DFT results

HSE run on O vacancy with added 2 H near the interface of HfO2/SiO2 on Si(001), interface 1 (upper Si(001) against SiO2) + 0.1 Å into a-SiO2 (remark: one site in one model; the passivant doesn't stay bonded at the defect) finished: total spin magnetisation in charge state +1 = 1 μ_B, maximum Hirshfeld spin moment on a single atom (Si), charge state +1 = 0.47 μ_B
HSE run on a Ga vacancy near the interface of pseudomorphic Al0.25Ga0.75N on GaN(0001), 3.5 Å into the Al0.25Ga0.75N from interface 2, the N face, (000-1), of GaN against Al0.25Ga0.75N, at a site bonded to 4 N (remark: one site in one model) finished: total spin magnetisation in charge state -1 = 2 μ_B, minimum nitrogen–nitrogen separation across the vacancy in the -1 charge state = 3.47 Å, maximum Hirshfeld spin moment on a single atom (N), charge state -1 = 0.73 μ_B
HSE run on oxygen vacancy near the a-La2O3/a-SiO2 interface, site in the amorphous La2O3 film, 4.1 Å off interface 1, CN = 4 (La) (remark: one site in one model) finished: total spin magnetisation in charge state 0 = 0.00 μ_B, minimum lanthanum–lanthanum separation across the vacancy in the 0 charge state = 3.94 Å, maximum Hirshfeld spin moment on a single atom (La), charge state 0 = 0.14 μ_B
HSE run on Y replacing Al near the interface of an amorphous Al2O3 layer on amorphous InGaZnO4, site in the amorphous InGaZnO4 film, 0.5 Å off interface 2, CN = 4 (O) (remark: one site in one model) finished: total spin magnetisation in charge state 0 = 0.00 μ_B, length of the shortest bond formed by the Y atom, with O, charge state 0 = 2.142 Å, q_IAO(Y), charge state 0 = 1.30 e
HSE run on Si vacancy near the interface of a SiO2 layer on 4H-SiC(1-100), 5.5 Å past interface 1 into 4H-SiC, position bonded to 4 carbon atoms (remark: one site in one model) finished: total spin magnetisation in charge state -3 = 1 μ_B, minimum carbon–carbon separation across the vacancy in the -3 charge state = 3.27 Å, maximum Hirshfeld spin moment on a single atom (C), charge state -3 = 0.55 μ_B
HSE run on near-interface P vacancy, Al2O3 on In-terminated (001) InP, 1.9 Å into the InP from interface 2, the lower cation-terminated (001) face of InP against Al2O3, at a site bonded to 4 In (remark: one site in one model; the defect moves or rebonds away from this site) finished: total spin magnetisation in charge state +1 = 0.00 μ_B, minimum indium–indium separation across the vacancy in the +1 charge state = 2.98 Å
HSE run on missing O atom near the interface of a SiO2 film on GaN(1-100), site in the amorphous SiO2 film, 3.9 Å off interface 1, CN = 2 (Si) (remark: one site in one model) finished: total spin magnetisation in charge state 0 = 0.00 μ_B, minimum silicon–silicon separation across the vacancy in the 0 charge state = 2.33 Å
HSE run on H interstitial near where pseudomorphic Al0.5Ga0.5N meets the (0001) face of GaN, 2.6 Å into the Al0.5Ga0.5N from interface 2, the N face, (000-1), of GaN against Al0.5Ga0.5N, bonded to 1 Ga + 1 N at charge +1, bonded to 1 Al + 2 Ga at charge -1 (remark: one site in one model) finished: total spin magnetisation in charge state +1 = 0.00 μ_B, length of the shortest bond formed by the H atom, with N, charge state +1 = 1.007 Å, q_IAO(H), charge state +1 = 0.24 e
HSE run on an O vacancy with added 2 H near the interface of monoclinic HfO2(001) on amorphous SiO2, 0.2 Å into the monoclinic HfO2 from interface 1 (remark: one site in one model) finished: total spin magnetisation in charge state +2 = 0.00 μ_B
HSE run on O vacancy with added 2 H near the interface of SiO2 on Si0.75Ge0.25(001) strained to Si, 0.3 Å from interface 1 on the Si0.75Ge0.25 side (remark: one site in one model) finished: total spin magnetisation in charge state +1 = 1 μ_B, maximum Hirshfeld spin moment on a single atom (Si), charge state +1 = 0.47 μ_B
HSE run on N vacancy with added H near the Al2O3/GaN(0001) interface, interface 2 (Al2O3 on N-polar GaN(000-1)), 0.9 Å into the GaN (remark: one site in one model) finished: total spin magnetisation in charge state +1 = 1 μ_B, length of the shortest bond formed by the H atom, with Ga, charge state +1 = 1.633 Å, q_IAO(H), charge state +1 = -0.12 e, maximum Hirshfeld spin moment on a single atom (Ga), charge state +1 = 0.20 μ_B
HSE run on oxygen vacancy after N addition in the near-interface region of Al2O3 (amorphous) on In2O3(001) (bixbyite), at a depth of 7.3 Å from interface 1 in bixbyite In2O3 (remark: one site in one model; the defect moves or rebonds away from this site) finished: total spin magnetisation in charge state +4 = 1 μ_B, length of the shortest bond formed by the N atom, with O, charge state +4 = 1.323 Å, q_IAO(N), charge state +4 = 0.12 e, maximum Hirshfeld spin moment on a single atom (N), charge state +4 = 0.56 μ_B
HSE run on C_O-H complex near the a-HfO2/a-InGaZnO4 interface, distance from interface 1 into the amorphous InGaZnO4: 6.1 Å (remark: one site in one model; the passivant doesn't stay bonded at the defect) finished: total spin magnetisation in charge state +5 = 0.00 μ_B
HSE run on P atom on the Si site of a Si dangling bond backed by three N, near the interface of Si3N4 on the polar faces of Al0.25Ga0.75N, 1.0 Å deep in a-Si3N4 on N-face Al0.25Ga0.75N (000-1), interface 2 (remark: one site in one model) finished: total spin magnetisation in charge state -2 = 0.00 μ_B, length of the shortest bond formed by the P atom, with N, charge state -2 = 1.817 Å, q_IAO(P), charge state -2 = 0.17 e
HSE run on a Si vacancy near the interface of Si3N4 on Si(111), 7.0 Å into the Si from interface 1, at a site bonded to 4 Si (remark: one site in one model) finished: total spin magnetisation in charge state 0 = 0.00 μ_B, minimum silicon–silicon separation across the vacancy in the 0 charge state = 2.95 Å
HSE run on hydrogen interstitial (H_i) in the vicinity of the Si(001)–SiO2 interface (structural model 2), interface 1, 1.4 Å deep in Si, 2 bonded Si neighbours when charged +1, 1 when charged -1 (remark: one site in one model) finished: total spin magnetisation in charge state -1 = 0.00 μ_B, length of the shortest bond formed by the H atom, with Si, charge state -1 = 1.484 Å, q_IAO(H), charge state -1 = -0.09 e
HSE run on near-interfacial O_i defect in an a-HfO2/a-In2O3 stack, 1.7 Å into the amorphous HfO2 from interface 2, bonded to 2 In + 1 O at charge +2, bonded to 2 Hf + 1 In at charge -2 (remark: one site in one model; the defect moves or rebonds away from this site) finished: total spin magnetisation in charge state -2 = 0.00 μ_B, length of the shortest bond formed by the O atom, with Hf, charge state -2 = 2.029 Å, q_IAO(O), charge state -2 = -0.81 e
HSE run on an O vacancy near the interface of orthorhombic HfO2(100) on amorphous Al2O3, 0.1 Å into the orthorhombic HfO2 from interface 2, at a site bonded to 1 Al + 2 Hf (remark: one site in one model) finished: total spin magnetisation in charge state 0 = 0.00 μ_B, shortest distance between neighboring atoms across the vacancy, Al-Hf, charge state 0 = 3.08 Å
HSE run on a Ge dangling bond (backed by two Si and one Ge) with added OH near the interface of SiO2 on relaxed Si0.25Ge0.75(001), 0.9 Å into the Si0.25Ge0.75 from interface 1 (remark: one site in one model; the passivant also bonds to other atoms; its rebonding leaves an atom further out short of a bond) finished: total spin magnetisation in charge state +2 = 0.00 μ_B
r2SCAN+rVV10 run on one N2 molecule on free-standing pristine graphene, chemisorbed (remark: bonds of the sheet break open; one such state, which may not be the lowest) finished: total magnetic moment = 0.00 μ_B
RPBE-D3(0) on r2SCAN+rVV10 geometries run on single F atom on free-standing 1L h-BN with a four-atom vacancy of one N plus its three first neighbours, in its as-landed position (remark: bonds of the sheet break open) finished: total magnetic moment = 1 μ_B
HSE run on H atom in an interstitial position near the boundary between orthorhombic Hf0.5Zr0.5O2(100) and amorphous Al2O3, 1.4 Å into the orthorhombic Hf0.5Zr0.5O2 from interface 1, bonded to 1 O + 1 Zr at charge +1, bonded to 2 Hf + 1 Zr at charge -2 (remark: one site in one model) finished: total spin magnetisation in charge state +1 = 0.00 μ_B, length of the shortest bond formed by the H atom, with O, charge state +1 = 1.006 Å, q_IAO(H), charge state +1 = 0.35 e
HSE run on Ge vacancy with added H near the interface of pseudomorphic Si0.5Ge0.5 on Si(001), 3.5 Å from interface 1 on the Si0.5Ge0.5 side (remark: one site in one model) finished: total spin magnetisation in charge state +1 = 0.00 μ_B, length of the shortest bond formed by the H atom, with Si, charge state +1 = 1.489 Å, q_IAO(H), charge state +1 = -0.09 e
HSE run on N on O's site with added H near the interface of amorphous SiO2 on amorphous InGaZnO4, 1.3 Å into the amorphous InGaZnO4 from interface 1 (remark: one site in one model; the passivant doesn't stay bonded at the defect) finished: total spin magnetisation in charge state +4 = 2 μ_B, maximum Hirshfeld spin moment on a single atom (N), charge state +4 = 1.10 μ_B